Computed values

first intermediate in the aqueous cleavage of the B-O bond of BF2-OSi(OH)3 (a cluster model of borosilicate glass) by HF2⁻ with NH4⁺, 3 further explicit waters, etchant at 1 mol/L, its parts already together, associative path; at this point: adduct by B3LYP-D4/C-PCM → interatomic distance r(B-O) for the bond to the departing group 1.444 Å
first transition state in the aqueous cleavage of the B-O bond of [B(OH)3-OSiH3]⁻ (a cluster model of borosilicate glass) by HF, 3 further explicit waters, etchant at 1 mol/L, dissociative path; at this point: B-O breaks by B3LYP-D4/C-PCM → interatomic distance r(B-O) for the bond to the departing group 1.857 Å, magnitude of the imaginary vibrational frequency 195 cm-1
first transition state in the aqueous cleavage of the B-O bond of B(OH)2-OSi(OH)3 (a cluster model of borosilicate glass) by H3PO4, 1 further explicit water, etchant at 1 mol/L, associative path; at this point: B-O forms by B3LYP-D4/C-PCM → interatomic distance r(B-O) for the bond to the departing group 1.410 Å, magnitude of the imaginary vibrational frequency 177 cm-1, d(B–O) of the forming bond 1.844 Å, angle between the incoming and leaving groups at the reaction center 102 deg